- Si in place of one W atom 1.2 Å below the Si-terminated tetragonal WSi2(112) surface, Si relaxes off the site: rev-vdW-DF2 height of Si above the clean surface's top atoms -0.41 Å, displacement of Si from the lattice site 1.29 Å, distance from Si to the nearest Si 2.39 Å, Bader charge of Si -0.10 e, largest displacement of a host atom 1.14 Å
- amorphous InGaZnO4 (cooled at 3 K/ps), O atom (bonded to 2 In and 1 Ga at 1.97 to 2.10 Å), defect-free, quenched sample 3: r2SCAN with semicore states (remark: such values missed their lab check; a learned potential made the glass) quadrupole coupling C_Q of ¹⁷O 4.43 MHz
- 4H-carborundum (P6_3mc), P_Si–Vac_Si center, 4H polytype, charge -2, spin 1/2, on the hexagonal site of Si and the quasi-cubic site of Si, about C1 symmetry: r2SCAN on HSE06 geometries net spin on all the C atoms 0.97 electrons, net spin on all the P atoms 0.00 electrons, net spin on all the Si atoms 0.03 electrons
- aqueous conversion of [Ag(NH2OH)2(H2O)]⁺ (T-shaped, singlet, ligand bound by 2 amine N, protonated at O on N ×2) to [Ag(NH2OH)2]⁺ (linear, singlet, ligand bound by 2 amine N, protonated at O on N ×2), balanced by liquid water; ligand, in any protonation state: hydroxylamine: PBE0-D3(BJ)/SMD//B3LYP-D4 with no outer waters (remark: not checked against measurements) standard Gibbs energy change at 25 °C -0.6 kJ/mol
- clean C54-TiSi2(001) slab, surface Ti atom (bonded to 5 Si, and to Cl of the adsorbate; 0.1 Å above the adsorbate-free surface's top heavy atom) beside adsorbed atomic Cl, adsorbed at a surface density of 0.64 × 10¹⁴ per cm²: r2SCAN on r2SCAN+rVV10 geometries (remark: the thin slab distorts; the surface is metastable, as it has a lower form; includes a rearrangement of the slab; a bond of the surface opens) Bader charge of Ti (ground state) 1.28 e, Bader charge of Ti (with the core hole, counting its charge) 0.86 e
- coincidence interface of Si-terminated CoSi2(111) with N-terminated WC-type TaN(0001), 7:12 surface unit cells, twist angle 10.9°, in-plane strain in TaN of -2.2% and -2.2%: r2SCAN+rVV10 (remark: the same calculation in r2SCAN missed its lab check; an idealized interface; its electronic or magnetic state is unsure; a lower structure may exist; the clean interface may be only metastable; the parted face is only metastable) work of adhesion 3.78 J/m², work of separation (each face keeping its interfacial atoms) 3.78 J/m²
- IrAl (CsCl prototype), Σ3 (111)[1-10] symmetric tilt grain boundary, Cl on Ir site, one segregated atom for every 0.62 nm² of boundary: RPBE (remark: not checked against measurements; the fracture surfaces are metastable) Rice-Wang change in the work of separation per solute atom (negative if embrittling) (solute at its most stable site on either fracture surface) -3.94 eV
- gaseous Si(NH3), name: amminesilicon: B2GP-PLYP-D3(BJ)//ωB97X-D3(BJ) (remark: the singlet is spin-contaminated, so the true gap is probably about twice this) electronic energy of the singlet relative to the triplet 0.27 eV